Computed values

- Bi on Zr's site in amorphous Zr41Si11N48, mean over sites: DFT (r2SCAN) (remark: not checked against measurements; a learned potential made the glass; some hops end in hardly any well; some hops differ from the host atom's; sites were chosen for an easy hop of the host's atom) activation energy of the vacancy hop relative to Zr's own (barrier difference less binding) -0.72 eV